- amorphous SiO2 surface bearing 4.1 OH groups per nm², MoOF4 adsorbed on a full inhibitor layer of acetic acid (bound by AcOH + OH* → C2H3O2* + H2O; 3.4 per nm²), surface cell area 1.45 nm²: transition-state theory on optB88-vdW//r2SCAN+rVV10 (remark: not checked against measurements; one patch of a glass that a learned potential made; the slab has a lower form; with estimated vibrations) molecular desorption activation energy from the local Arrhenius slope at 400 °C 1.07 eV, log10 of the molecular desorption rate constant in s⁻¹ at 250 °C 7.5, log10 of the molecular desorption rate constant in s⁻¹ at 400 °C 9.9, log10 of the molecular desorption rate constant in s⁻¹ at 550 °C 11.3
- (0001) surface of β-Si3N4 with 6.0 OH and 6.0 NH groups per square nanometre, MoO2Br2 adsorbed, surface cell area 1.50 nm²: transition-state theory on ωB97M-V//r2SCAN+rVV10 (remark: not checked against measurements; the slab has a lower form) molecular desorption activation energy from the local Arrhenius slope at 250 °C 0.70 eV, log10 of the molecular desorption rate constant in s⁻¹ at 150 °C 9.6, log10 of the molecular desorption rate constant in s⁻¹ at 250 °C 11.2, log10 of the molecular desorption rate constant in s⁻¹ at 350 °C 12.3, log10 of the molecular desorption rate constant in s⁻¹ at 450 °C 13.1
- bare tungsten(110), Mo(CO)6 adsorbed on a full inhibitor layer of butyltrihydroxysilane (bound by Si(nBu)(OH)3 → SiC4H11O3* + ½ H2; 5.4 per nm²), less one molecule per cell,, surface cell area 1.48 nm²: transition-state theory on rev-vdW-DF2//r2SCAN+rVV10 (remark: not checked against measurements; the reference layer relaxed to a lower form; with estimated vibrations) molecular desorption activation energy from the local Arrhenius slope at 250 °C 0.36 eV, log10 of the molecular desorption rate constant in s⁻¹ at 150 °C 12.1, log10 of the molecular desorption rate constant in s⁻¹ at 250 °C 12.9